Simulation summary

r²SCAN+rVV10//rev-vdW-DF2 run on surface reaction SiH2I2(a) → SiH2I(a) + I(a) on the Si termination of TiSi(210) (unit cell axes b < c < a) (remark: not checked against measurements) finished: reaction energy for separately adsorbed reactants and products = -0.32 eV
r²SCAN+rVV10//rev-vdW-DF2 run on the reaction SiClF* → SiF* + Cl* on Si-terminated CoSi2(111) (remark: the same calculation in rev-vdW-DF2 missed its lab check) finished: activation barrier relative to the adsorbed reactant = 0.90 eV
ωB97M-V//ωB97X-D3(BJ) run on gas-phase fragmentation [TaCl(NH2)]⁺ → [TaCl]⁺ + NH2 (remark: not checked against measurements; a ground state's spin is unsure) finished: E_diss at 0 K = 4.97 eV
rev-vdW-DF2//r²SCAN+rVV10 run on bare Mo(110) slab, (benzene)(1,3-cyclohexadiene)ruthenium adsorbed, slab cell with a surface area of 1.12 nm² (remark: this method missed its lab check on desorption; crowded by its periodic images; the adsorbed molecule has a nearly broken bond) finished: energy of molecular adsorption, with negative values meaning bound = -4.70 eV
r²SCAN+rVV10 run on clean (100)-oriented TiN surface, MoO2Br2 adsorbed, slab cell with a surface area of 1.16 nm² (remark: not checked against measurements) finished: energy of molecular adsorption, with negative values meaning bound = -4.87 eV
r²SCAN run on N on O's site in amorphous In-Ga-Zn oxide (In:Ga:Zn = 1:1:2), charge -1, as a nitride ion, with N bonded to Ga at 1.83 Å, Ga at 1.87 Å, Zn at 1.92 Å, In at 2.26 Å (remark: a learned potential made the glass) finished: harmonic frequency of the defect's highest localized mode with the host clamped = 792 cm-1, Bader effective charge of that N = -1.62 e
optB88-vdW//rev-vdW-DF2 run on loss of the CF3C(O)CC(CF3)O ligand from Rh(CF3C(O)CC(CF3)O)* to the Rh(111) surface, leaving Rh* (remark: the same calculation in rev-vdW-DF2 missed its lab check) finished: activation barrier relative to the adsorbed reactant = 0.43 eV
r²SCAN run on S replacing Co at the commensurate interface of B20 CoSi(001) with O-terminated α-quartz SiO2(0001), one impurity atom per 1.54 nm², near-coincidence match of 8:7 surface cells, in-plane rotation 0°, misfit accommodated by straining SiO2 2.9% and 1.8% (remark: not checked against measurements; an idealized interface, with no sites tried inside the SiO2; the partner has distorted; the host has moments that may be an artifact; the interface was relaxed in a higher electronic state; the solute relaxes over 1 Å off that site) finished: energy change on moving the solute from a substitutional site in bulk CoSi to the most stable segregation site = -5.99 eV